{"compound": "Ca₂NiTeO₆(011) surface", "space_group": "P2₁/c, #14", "method": "r2SCAN+U", "VBM depth below vacuum [eV]": 5.39}
{"compound": "La4SiO2", "space_group": "R-3m", "system": "(01-15) surface", "method": "r2SCAN+rVV10", "surface energy γ [J m⁻²]": 0.77}